First-principles data

[DFT (r2SCAN)] La3Rh7Pt2 (R-3m): interband ε2 (0.5 eV) = 75, interband ε2 (0.75 eV) = 71, interband ε2 (1 eV) = 55, interband ε2 (1.25 eV) = 45, interband ε2 (1.5 eV) = 42, interband ε2 (2 eV) = 26
[DFT (r2SCAN)] Nb4GaB2P (P-6m2): reflectance (450 nm) = 49 %, reflectance (550 nm) = 48 %, reflectance (633 nm) = 49 %, reflectance (650 nm) = 50 %
[DFT (r2SCAN)] orthorhombic BaNi2P4: mean Bader basin volume (Ba) = 23.9 Å³, mean Bader basin volume (Ni) = 13.3 Å³, mean Bader basin volume (P) = 18.1 Å³
[DFT (r2SCAN)] Na3CrTi2S6 (C2/m): quadrupole coupling size (Ti) = 6.40 MHz, highest NQR line (Ti) = 1.36 MHz
[r²SCAN+U] Fr3CaMn2F9 (P-3m1): largest spin moment within a sphere = 4.31 μB
[DFT (r2SCAN)] Y2Pt4SnSi3 (P-4m2): mean interband ε2 from 800 to 2500 nm = 18
[hybrid DFT (HSE06)] C21H14BrNO (P-1): calculated band gap = 2.28 eV
[DFT (r2SCAN)] AuTi4S8 (F-43m): reflectance (450 nm) = 30 %, reflectance (550 nm) = 35 %, reflectance (633 nm) = 37 %, reflectance (650 nm) = 38 %
[DFT (r2SCAN)] Mn2ZnC (P63/mmc): interband ε2 (0.5 eV) = 60, interband ε2 (0.75 eV) = 47, interband ε2 (1 eV) = 35, interband ε2 (1.25 eV) = 32, interband ε2 (1.5 eV) = 23, interband ε2 (2 eV) = 19
[DFT (r2SCAN)] NaVSe2F2 (P2_1): electrons per atom (filled shells, V 3d) = 3.2, band centre from the Fermi level (filled shells, V 3d) = -2.82 eV, electrons per atom (filled shells, Se 4p) = 4.4, band centre from the Fermi level (filled shells, Se 4p) = -2.41 eV, electrons per atom (filled shells, F 2p) = 5.6, band centre from the Fermi level (filled shells, F 2p) = -5.42 eV
[DFT (r2SCAN)] ordered LaIr2Sb0.5As1.5 (P-4m2): reflectance (450 nm) = 42 %, reflectance (550 nm) = 45 %, reflectance (633 nm) = 49 %, reflectance (650 nm) = 49 %
[r²SCAN+U] Sr2MnTiO6 (Fm-3m): bulk over shear modulus = 1.51, longitudinal sound speed = 8.10 km/s, transverse sound speed = 4.81 km/s, mean sound speed = 5.32 km/s, Debye temperature = 704 K, minimum lattice thermal conductivity = 1.9 W/(m K)
[DFT (r2SCAN)] Zr2Co3Al (P6_3/mmc): shear modulus = 52.0 GPa, Young's modulus = 138 GPa, Poisson ratio = 0.33, density = 7.37 g/cm³, hydrostatic bulk modulus = 134 GPa, universal anisotropy index = 2.0
[r²SCAN+rVV10] Li2Tl3Br5 (Immm): electrons per atom (filled shells, Tl 6s) = 1.9, band centre from the valence band top (filled shells, Tl 6s) = -3.65 eV, electrons per atom (filled shells, Tl 6p) = 0.8, electrons per atom (filled shells, Br 4p) = 5.5, band centre from the valence band top (filled shells, Br 4p) = -1.67 eV
[DFT (r2SCAN)] Ti2TaPt3 (Imma): magnetisation = 0.14 T, spin polarisation at Fermi level = 9 %
[r²SCAN+U] CaMnAs2O7 (P2_1/c): electron mass (at 18° from the normal to the bc plane) = 0.46 m_e, electron mass (at 18° from c) = 0.48 m_e, electron mass (along b) = 0.51 m_e
[DFT (r2SCAN)] CuMnCr4Se8 (F-43m): log moment slope with log volume = 0.45, hydrostatic bulk modulus = 76.6 GPa
[DFT (r2SCAN)] MnCu3 (P6_3/mmc): electrons per atom (filled shells, Mn 3d) = 5.6, band centre from the Fermi level (filled shells, Mn 3d) = -3.30 eV, electrons per atom (filled shells, Cu 3d) = 9.8, band centre from the Fermi level (filled shells, Cu 3d) = -3.20 eV
[DFT (r2SCAN)] TiTaCrRu (P4mm): electrons per atom (filled shells, Ru 4d) = 7.3, band centre from the Fermi level (filled shells, Ru 4d) = -2.94 eV
[DFT (r2SCAN)] CsNa2AuO2 (Pnnm): electron effective mass = 0.61 electron masses
[r²SCAN shifted to the HSE06 gap] Cu2ZnSiTe3S (Cm): refractive index at 589 nm (at 6° from a) = 3.06, refractive index at 589 nm (along b) = 3.47, refractive index at 589 nm (nearly perpendicular to the ab plane) = 3.62
[r²SCAN+U] Mn2O3F (Amm2): hole mass (along c) = 0.86 m_e, hole mass (along a) = 1.4 m_e, hole mass (along b) = 1.6 m_e
[DFT (r2SCAN)] LuPd2Si (Pnma): resistivity times mean free path along worst axis = 43.4 ×10⁻¹⁶ Ω m²
[DFT (r2SCAN)] Ti2CuGa (P4/mmm): mean interband ε2 from 800 to 2500 nm = 27
[DFT (r2SCAN)] MgPd3P2 (C2/m): states at the Fermi level = 0.28 per eV per atom
[DFT (r2SCAN)] K2TlGa3F12 (R-3m): nearest neighbours (Ga–F) = 1.82 Å, nearest neighbours (K–F) = 2.61 Å, nearest neighbours (Tl–F) = 2.76 Å
[r²SCAN+rVV10] AuRhTe2 (R-3m): colour CIELAB (L*) = 72, colour CIELAB (a*) = -1, colour CIELAB (b*) = 1, colour CIELAB (C*) = 1
[r²SCAN+rVV10] Re2Sb4O13 (P-1): calculated least direct gap = 3.01 eV, calculated band gap with spin-orbit coupling = 2.92 eV
[DFT (r2SCAN)] Rh3In (I4/mmm): mean Bader charge (Rh) = -0.26 e, mean Bader charge (In) = 0.79 e
[DFT (r2SCAN)] ZrAgSn (Pnma): volume = 20.8 Å³ per atom
[r²SCAN+rVV10] KPb2Cl6 (P42/mnm): permittivity at 633 nm (ε1) = 3.3, permittivity at 633 nm (ε2) = 1.4
[r²SCAN+rVV10] PdSeS (P212121): bulk over shear modulus = 2.03, longitudinal sound speed = 3.73 km/s, transverse sound speed = 2.03 km/s, mean sound speed = 2.27 km/s, Debye temperature = 247 K, minimum lattice thermal conductivity = 0.58 W/(m K)